Calculated properties

MgZrO3 in R3c, #161, (10-14) facet | r2SCAN | specific surface energy 1.8 J m-2
ottemannite Sn2S3, (102) facet | r2SCAN+rVV10 | specific surface energy 0.3 J m-2
SmBi3O4Cl4 in Pmm2, (010) surface | r2SCAN | specific surface energy 0.7 J m-2
Ba2Zn6Ge3 in P-62m, #189, (10-10) facet | r2SCAN | specific surface energy 0.6 J m-2
Hf2ReOs in Fm-3m, #225, (111) facet | r2SCAN | specific surface energy 3.1 J m-2
Sr16CrSi7O32 in P1, #1, (100) facet | r2SCAN | specific surface energy 1.0 J m-2
Hf4NbN5 in R-3m, #166, (01-15) facet | r2SCAN | specific surface energy 1.9 J m-2
Tl in P63/mmc, #194, (11-21) facet | r2SCAN+rVV10 | specific surface energy 0.6 J m-2; vs lab value: Tl (phase not stated): mean surface energy 0.562 J/m² (545 K, in vacuum or argon)